Formula & System & Theory & Remark & Bader charge of the reacting Hf atom at the transition state [e] & Bader charge of the reacting O atom at the transition state [e] & Bader charge of the reacting C atom at the transition state [e] & Bader charge of the reacting H atom at the transition state [e] \\
\hline
amorphous HfO2 with 6.7 OH per nm² & reaction OH* + BuCCH → C6H9* + H2O (BuCCH = 1-hexyne), 1.19 nm² cell & r²SCAN+rVV10 & one patch of a glass that a learned potential made & 2.71 & -1.25 & -0.13 & 0.52 \\